Computed values

crystal; space group; case; method; average DOS within approximately ±0.2 eV of the Fermi level [states/eV per atom]
TaV₂W₃(110) surface; P4/mmm; d_slab = 8.8 Å; hybrid DFT (HSE06); 0.674